- non-crystalline In-Ga oxide of metal composition In:Ga = 1:2, O atom (bonded to 2 In and 1 Ga at 1.80 to 2.16 Å), quenched structure 4, no defects: LAK on r2SCAN geometries (remark: such values missed their lab check; a learned potential made the glass) ¹⁷O NMR quadrupolar coupling parameter C_Q 4.00 MHz
- Pca2₁ ZrO<sub>2</sub> with 6.25% La on cation sites and 3.12% H on anion sites, zero stress, single Zr<sub>30</sub>La<sub>2</sub>O<sub>62</sub>H<sub>2</sub> SQS cell, homogeneous polarization switching with polar and spacer layers interchanged: HSE06 on r2SCAN+rVV10 geometries calculated band gap (at the transition state) 5.4 eV
- 4H-silicon carbide, As<sub>Si</sub>–Cl<sub>C</sub> complex, hh configuration (C at an h site, Si at an h site), magnetic moment 0 μB in charge state 0 and 1 μB in charge state -1: DFT-HSE06 (remark: depends on the cell's size; such energies were too low in their lab check) vertical defect-to-conduction-band transition energy, initial charge -1 0.66 eV, vertical luminescence energy for valence-band hole capture, initial defect charge -1 2.49 eV
- reaction HCHO* → HCO* + H* on Ru(0001) precovered with 1.3 COD per nm², 1.59 nm² cell, cod: 1,5-cyclooctadiene: rev-vdW-DF2 (remark: this method missed its lab check on clean surfaces' barriers) barrier height from the adsorbed reactant to the transition state 0.24 eV, reverse barrier referenced to the products adsorbed separately 0.63 eV
- monoclinic gallia, N<sub>O</sub>–Zn<sub>Ga</sub> complex, most stable geometry for each charge state: DD-r2SCAN (remark: the pair may not be bound; not checked against measurements) relaxation volume for q = -2, E<sub>F</sub> at the VBM 8.7 Å3, relaxation volume at charge -2, Fermi level at the bottom of the conduction band -5.6 Å3, linear strain dependence of the formation energy under in-plane biaxial tension on (001), defect charge -2, Fermi level pinned at the valence band edge -185 meV/%, formation energy strain slope, uniaxial tension ∥ [100], q = -2, E<sub>F</sub> − E<sub>VBM</sub> = 0 -48 meV/%
- amorphous Ga-Zn oxide (Ga:Zn = 2:1), Ga atom (bonded to 4 O; 3.33 Å from the defect) at an O vacancy holding two H (charge 0; as two H on metals; the missing O was bonded to 3 Ga; nearest metals Ga at 1.8 Å, Ga at 2.1 Å, Ga at 2.2 Å, Zn at 3.4 Å and Ga at 3.5 Å): DFT-r2SCAN (remark: such values missed their lab check; a learned potential made the glass) ⁷¹Ga quadrupole coupling constant (C_Q) 17.4 MHz, electric-field-gradient (EFG) asymmetry η 0.54
- non-crystalline Ga-Zn oxide of metal composition Ga:Zn = 1:5, Zn atom (with a share of the trapped electrons; neighbours O at 2.02, 2.02 and 2.07 Å; nearest metal Ga at 2.44 Å; 1.59 Å from the defect) at an O vacancy (charge 0; the missing O was bonded to 1 Ga and 3 Zn; nearest metals Ga at 1.5 Å, Zn at 1.6 Å, Zn at 2.7 Å, Zn at 2.8 Å and Zn at 3.1 Å): DFT-r2SCAN (remark: a learned potential made the glass) additional s electron count in the atom's sphere compared with its defect-free value 0.07
- Ga vacancy with added 3 H near the interface of Si3N4 on the polar faces of Al0.25Ga0.75N, 3.2 Å deep in Al<sub>0.25</sub>Ga<sub>0.75</sub>N, measured from interface 1, its cation face (0001) adjoining Si<sub>3</sub>N<sub>4</sub>: HISS (remark: one site in one model; not checked against measurements) defect passivation energy with a reservoir of H<sub>2</sub> molecules and a mid-gap Fermi level in Al<sub>0.25</sub>Ga<sub>0.75</sub>N (negative for an exothermic reaction) -7.19 eV
- amorphous In-Zn oxide (In:Zn = 1:5), Zn atom (neighbours O at 1.95, 2.01, 2.04 and 2.05 Å; nearest metal Zn at 2.78 Å; 2.26 Å from the defect) at an O vacancy with one H 2.7 Å away (charge 0; as H on metal; the missing O was bonded to 1 In and 2 Zn; the metals nearest to the vacant site are In at 1.7 Å, Zn at 2.2 Å, Zn at 2.5 Å, Zn at 2.6 Å and Zn at 3.1 Å): HSE06 on r2SCAN geometries (remark: a learned potential made the glass; this form is never the stable one in HSE06) s-projected atomic spin population (PAW sphere) -0.001 electrons, n<sub>p</sub>↑ − n<sub>p</sub>↓ within the atomic PAW sphere -0.001 electrons, local d spin magnetization in the PAW sphere 0.001 electrons
- amorphous InGaZnO_x (In/Ga/Zn molar ratio 2/3/1), O atom (bonded to 2 In and 2 Ga; 3.84 Å from the defect) at interstitial H (charge -1; as a hydroxyl; nearest metals In at 2.6 Å, Ga at 2.8 Å, In at 2.9 Å, Ga at 3.0 Å and In at 3.1 Å): DFT-r2SCAN (remark: such values missed their lab check; a learned potential made the glass; metals trap two of the electrons, and in HSE06 such forms are almost never as stable as charge +1; includes a lasting rearrangement of the glass) ¹⁷O NMR quadrupolar coupling parameter C_Q 3.17 MHz, electric-field-gradient (EFG) asymmetry η 0.49
- initially unpassivated aluminum (100) surface with nitrogen adsorbed to an areal density of 3.1 atoms/nm², reaction N(g) → N(surface), surface area of 1.27 nm² per cell: RPBE//r2SCAN+rVV10 (remark: r2SCAN+rVV10 missed its lab check; a rebuilt layer, which a real surface needn't reach) mean differential reaction energy over the range from zero to this coverage -6.13 eV
- α-cristobalite SiO<sub>2</sub>(101) surface with 4.9 single silanol groups per nm², band of the O-H stretch of weakly hydrogen-bonded OH bonded to Si (the lower in wavenumber of 2 such; one mode per cell) at the reacting site after the step O-SiMe3* + AlMe3 → O-AlMe2* + SiMe4 (earlier: SiMe3(NMe2) binds at O-H and loses NMe2 as HNMe2), in-plane cell area of 1.6 nm²: r2SCAN+rVV10 (remark: not checked against measurements; the product may have lower forms) absolute IR intensity A per cell (E-field perpendicular to the surface) 96 km/mol
- gaseous Cu(Me-amd)2, name: bis(N,N'-dimethylacetamidinato)copper: PBE0-D3(BJ)//ωB97X-D3(BJ) (remark: not checked against measurements; the double hybrid and the other functionals disagree) adiabatic electron affinity (rearranged anion) 1.70 eV
- a free-standing (001) film of 10 cation layers cut from rutile (P42/mnm) TiO2, 2×2 cell, with 2 × (3 O replaced by 2 N) on each face per 84 Å² cell: r2SCAN+rVV10 (remark: the same calculation in HSE06 missed its lab check; the k-mesh can miss a band edge) ionization energy from the bulk VBM at the surface with the higher vacuum level 6.32 eV, ionization energy (IE) from the bulk VBM to the lower of the two faces' vacuum levels 5.90 eV
- near-interface C interstitial in the nitrided SiO<sub>2</sub>/4H-SiC(11-20) stack, 2.3 Å into the 4H-SiC from interface 2, bonded to 1 C + 1 N + 1 Si at charge +2, bonded to 4 Si at charge -1: HISS (remark: one site in one model; the defect moves or rebonds away from this site; its depth differs with its charge; the same calculation in HSE06 missed its lab check) effective correlation energy U_eff at charge state +1 1.47 eV, effective correlation energy U_eff at charge state 0 2.11 eV
- Si(100)-(2×1), with one H on each dimer atom, band of the O-C stretch of CH3 bonded to O (mixed with the Si-O stretch of O bonded to C and Si; 2 modes per cell) at the reacting site after the step Si-H* + SiPh(OMe)3 → Si-SiPh(OMe)2* + MeOH, 1.2 nm² cell: rev-vdW-DF2 (remark: the product may have lower forms) intensity-weighted average harmonic wavenumber 1058 cm-1
- H<sub>3</sub>PO<sub>4</sub>-aided aqueous reaction of water with the SiGe model cluster GeH(OH)<sub>2</sub>-SiH<sub>3</sub> that breaks the Ge–Si bond, explicit solvation by 3 extra waters, 1 molar etchant, direct channel, not via an adduct: LC-ωPBE-D3(BJ)/SMD//B3LYP-D4 (remark: this method missed its lab check) G<sub>rel</sub> of the reactant complex (RC) at 25 °C, with the infinitely separated reactants set to zero 9.4 kJ mol⁻¹, ΔG(separated reactants → TS1) at 25 °C for Ge–Si cleavage with Ge–O formation and H transfer 170.5 kJ mol⁻¹, G(intermediate) − G(separated reactants) at 25 °C (bond broken, new group on the center) 156.9 kJ mol⁻¹, Gibbs free energy change from the isolated reactants to the second transition state (involving 2 H transfers) at 25 °C 170.4 kJ mol⁻¹, Gibbs free energy of the product complex relative to the separated reactants at 25 °C -12.0 kJ mol⁻¹
- amorphous In-Ga-Zn oxide (In:Ga:Zn = 5:1:6), O atom (bonded to 4 Zn; 3.61 Å from the defect) at interstitial H (charge -1; as H on metal; nearest metals Zn at 1.7 Å, In at 1.9 Å, Zn at 2.2 Å, Zn at 3.3 Å and Zn at 3.3 Å): LAK on r2SCAN geometries (remark: such values missed their lab check; a learned potential made the glass; usually not the lowest form at this charge; the sign means little, as η is near 1) ¹⁷O NMR quadrupolar coupling parameter C_Q 1.29 MHz
- MgO (Fm-3m), F on O's site next to a vacancy of Mg, charge +2, spin 3/2, about C2v symmetry, nucleus: O with 6 Mg at 2.08 to 2.14 Å, 5.12 Å from the atom with the most spin, mean of 2 alike: DFT-HSE06 (remark: HSE06, which gave the structure, may spread the hole too far) a<sub>iso</sub>(¹⁷O) -0.68 MHz, anisotropic ¹⁷O hyperfine coupling constant b (A∥ = a + 2b) -1.77 MHz, nuclear quadrupole coupling constant of ¹⁷O -0.76 MHz, EFG asymmetry (V<sub>xx</sub> − V<sub>yy</sub>)/V<sub>zz</sub> 0.49, net unpaired spin inside the atomic Voronoi polyhedron 0.029 electrons, s-projected spin magnetization within the atom's PAW sphere 0.001 electrons
- wurtzite AlN alloyed with Be and Sn at 8.33% and 8.33% of the cation sites, respectively, zero stress, single Al<sub>40</sub>Be<sub>4</sub>Sn<sub>4</sub>N<sub>48</sub> SQS, homogeneous polarization switching via the nonpolar h-BN-like phase: DFT-PBEsol (remark: not checked against measurements) polarization switching barrier 224.9 meV per formula unit, ΔE between final and initial polarization states, E<sub>final</sub> − E<sub>initial</sub>, with dopants kept on their original sites 1.4 meV per formula unit, spontaneous polarisation along c, taken as half the switched charge 132.5 μC/cm²
- F migration (outward) at PtSi(011) (Si termination), axes b < a < c, the most weakly bound atom of an adsorbed layer of 5.1 F atoms/nm² (4 per cell), with the others left on the surface, from its most stable site 2.37 to 4.73 Å deep to that up to 2.37 Å deep: rev-vdW-DF2 (remark: not checked against measurements) overall electronic energy barrier (w/o ZPVE) 1.24 eV, change in the energy barrier on including zero-point energy -0.02 eV, pre-exponential factor k<sub>0</sub> of the rate coefficient at 300 °C 4.7e+12 s⁻¹
- Sc at the Cu(111)/α-Al<sub>2</sub>O<sub>3</sub>(0001) coincidence interface with Al-terminated α-Al<sub>2</sub>O<sub>3</sub>, areal solute density 1/0.72 nm⁻², commensurate 13:4 surface cells, θ = 13.9°, ε(Al<sub>2</sub>O<sub>3</sub>) = -4.2%, -4.2%: DFT-r2SCAN (remark: not checked against measurements; an idealized interface, with no sites tried inside the Al2O3; the cell's two interfaces act on each other across the thin layer) minimum segregation energy over all sites, relative to a substitutional site in bulk Cu (negative if bound) -2.84 eV
- silicon-rich hydrogenated amorphous silicon nitride (SiN:H) with 13% H (modelled as Si52N56H16), reaction Si-Si + H2 → Si-H + H-Si of one molecule with one Si-Si bond, lowest found in a search over such bonds: r2SCAN+rVV10 (remark: this method missed its lab check on reaction energies; the glass is a bond-switching model) energy change on reaction, starting from the free gas and the gas-free glass (negative when favoured) -0.57 eV
- fluorinated (110) surface of rutile SnO<sub>2</sub> bearing 9.3 F atoms per nm², reaction Sn* + 4 F* + 4 Ga(NMe2)3(g) → Sn vacancy + Sn(NMe2)4(g) + 4 GaF(NMe2)2(g) at a top Sn atom (originally bonded to 5 O and 1 F), surface area of 1.29 nm² per cell: rev-vdW-DF2//r2SCAN+rVV10 (remark: r2SCAN+rVV10 missed its lab check on which materials etch; sensitive to the slab's thickness) overall energy of reaction per atom etched 4.05 eV
- wurtzite zinc(II) oxide, Cu<sub>Zn</sub>–Si<sub>Zn</sub> complex, charge +1, C1 symmetry, local vibrational mode: the 3rd highest of 6: HSE06 at r2SCAN's lattice (remark: its lab check passed, but had no case like this) harmonic vibrational frequency 823 cm-1
- non-crystalline In-Ga oxide of metal composition In:Ga = 1:5, Ga atom (neighbours O at 1.84, 1.85, 1.87 and 1.89 Å; nearest metal Ga at 3.17 Å; 3.3 Å from the defect) at interstitial H (charge +1; as a hydroxyl; nearest metals Ga at 2.4 Å, Ga at 2.5 Å, Ga at 2.6 Å, Ga at 2.8 Å and Ga at 3.1 Å): HSE06 ΔSCF on r2SCAN geometries (remark: not checked against measurements; a learned potential made the glass; includes a lasting rearrangement of the glass; without the cell's charged background, about 0.2 eV higher per unit of positive charge) Ga 2p core-level shift (CLS) from the mean Ga binding energy in the pristine film 0.08 eV
- cation-codoped polar orthorhombic HfO<sub>2</sub> containing Ca (6.25% of cation sites) and Ta (12.5% of cation sites), zero stress, single Hf<sub>26</sub>Ta<sub>4</sub>Ca<sub>2</sub>O<sub>64</sub> SQS cell, homogeneous polarization switching with polar and spacer layers interchanged: r2SCAN+rVV10 average anion displacement during polarization switching, measured against the cations 0.566 angstrom, average effective charge carried by an anion during switching -1.96 e
- monoclinic hafnium dioxide (P2<sub>1</sub>/c), Sn<sub>Hf</sub>–O<sub>i</sub> complex, charge -1, spin 1/2, about C1 symmetry, nucleus: O with 3 Hf at 2.04 to 2.14 Å, 2.5 Å from the atom with the most spin: DFT-HSE06 (remark: this charge is never the stable one) smallest-magnitude principal value of the ¹⁷O hyperfine tensor -2.52 MHz, ¹⁷O HFC principal value A<sub>ii</sub> (second largest in magnitude) -2.60 MHz, ¹⁷O principal hyperfine coupling constant (largest in magnitude) -21.3 MHz, core spin-polarisation contribution to A<sub>iso</sub>(¹⁷O) 4.97 MHz
- non-crystalline In-Zn oxide of metal composition In:Zn = 1:1, O atom (neighbours Zn at 2.03 Å (which has 4 O), In at 2.18 Å (4 O), In at 2.42 Å (5 O), In at 2.42 Å (6 O); 2.07 Å from the defect) at an O vacancy (charge +2; the missing O was bonded to 1 In and 2 Zn; nearest metals Zn at 2.0 Å, Zn at 2.1 Å, In at 2.2 Å, Zn at 3.4 Å and Zn at 3.6 Å): HSE06 on r2SCAN geometries (remark: such values missed their lab check; a learned potential made the glass) ¹⁷O NMR quadrupolar coupling parameter C_Q 4.37 MHz, electric-field-gradient (EFG) asymmetry η 0.70
- amorphous In-Zn oxide (In:Zn = 1:2), O atom (bonded to 1 In and 3 Zn; 3.66 Å from the defect) at interstitial H (charge +1; as a hydroxyl; nearest metals Zn at 2.4 Å, Zn at 2.4 Å, Zn at 2.5 Å, Zn at 2.6 Å and In at 2.6 Å): HSE06 on r2SCAN geometries (remark: such values missed their lab check; a learned potential made the glass; the sign means little, as η is near 1) ¹⁷O NMR quadrupolar coupling parameter C_Q -1.30 MHz
- non-crystalline Ga-Zn oxide of metal composition Ga:Zn = 1:1, O atom (bonded to 2 Ga and 2 Zn at 1.86 to 2.48 Å), quenched structure 5, no defects: LAK on r2SCAN geometries (remark: such values missed their lab check; a learned potential made the glass; the sign means little, as η is near 1) ¹⁷O NMR quadrupolar coupling parameter C_Q 3.42 MHz
- charge-compensated Ba-doped tetragonal HfO<sub>2</sub> (P42/nmc) with Ba on 6.25% of cation sites and vacancies on 3.12% of O sites, in-plane lattice fixed to the polar phase's (001) plane at -2% biaxial strain, most stable orientation of this phase, one Hf<sub>30</sub>Ba<sub>2</sub>O<sub>62</sub> special quasirandom structure: DFT-r2SCAN (remark: not checked against measurements; the tetragonal cell is distorted, and is tetragonal only on average) shortest pseudocubic lattice parameter 4.929 angstrom, b<sub>pc</sub> (a<sub>pc</sub> ≤ b<sub>pc</sub> ≤ c<sub>pc</sub>) 5.189 angstrom, longest pseudocubic lattice constant 5.256 angstrom